| Crystal | Case | Method | Remark | Segregation energy from the film's middle (negative if favorable) [eV per Y] |
|---|---|---|---|---|
| free-standing (100) slab of polar orthorhombic (Pca21) ZrO2 with 6 cation layers | P ∥ c, bare 1×2 slab cell, 1 Y-for-Zr substitution(s) and 1 H interstitial(s) per 51 Å², dopants in the cation layer just below the surface | r2SCAN on r2SCAN+rVV10 geometries | the same calculation in r2SCAN+rVV10 missed its lab check; the doped film is only metastable; includes a move of the H to the surface; the doped film is only metastable with the dopants in the middle | -1.048 |